Task: estimate the rev-vdW-DF2 result for CCl4 (space group Fdd2, #43).
Answer: theoretical band gap 4.11 eV